Q: What does HSE06-D3(BJ)//r2SCAN+rVV10 give for the reaction Si-H* + Ru(PhEt)(Et-chd) → Si-Ru(Et-chd)(PhEt·H)* (Ru(PhEt)(Et-chd) = (1-ethyl-1,4-cyclohexadiene)(ethylbenzene)ruthenium) on α-cristobalite SiO2(101) surface with 4.9 Si-H groups per nm² (1.63 nm² cell) (remark: r2SCAN+rVV10 missed its lab check on barriers; a lower path may exist)?
A: The surface reaction barrier starting from the adsorbed state is 1.53 eV, the saddle-point energy relative to the isolated reactants is 0.70 eV and the highest barrier measured from an on-path minimum is 1.69 eV.

Task: estimate the transition-state theory on r2SCAN+rVV10 result for HfCl4 adsorbed on a full inhibitor layer of dichlorodimethylsilane (bound by SiMe2Cl2 + H* → SiC2H6Cl* + HCl; 3.3 per nm²), less one molecule per cell, on amorphous HfO2 with 6.7 OH per nm² (1.19 nm² cell, gas at 10 Pa) (remark: not checked against measurements; one patch of a glass that a learned potential made; with estimated vibrations).
Answer: log10 of the equilibrium fractional coverage of the molecular (non-dissociated) precursor state at 250 °C, ignoring its reactions -2.3

Task: estimate the transition-state theory on optB88-vdW//r2SCAN+rVV10 result for the reaction MoO2Cl2 → MoOCl2* + O* at a full inhibitor layer of CF3C2H4SH (bound by CF3C2H4SH → C3H4SF3* + ½ H2; 5.9 per nm²), less one molecule per cell, on bare Mo(110) (1.54 nm² cell, gas at 10 Pa) (remark: not checked against measurements; from a constrained structure, not a true saddle; the inhibitors move aside, over an unknown barrier; the reference layer relaxed to a lower form; the top may be a constrained point on the way into the layer; with estimated vibrations).
Answer: lg(k/s⁻¹) for the reaction starting from the adsorbed state, 400 °C 4.8

Q: What does rev-vdW-DF2//r2SCAN+rVV10 give for the reaction HfCp2Me2 → Hf(C5H5)2Me* + Me* (HfCp2Me2 = bis(cyclopentadienyl)dimethylhafnium) at a full inhibitor layer of butanethiol (bound by BuSH → C4H9S* + ½ H2; 6.1 per nm²) on clean W(110) (1.48 nm² cell) (remark: not checked against measurements; a surface atom is drawn up, over an unknown barrier; from a constrained structure, not a true saddle)?
A: The saddle-point energy relative to the isolated reactants is 8.12 eV and the surface reaction barrier starting from the adsorbed state is 8.52 eV.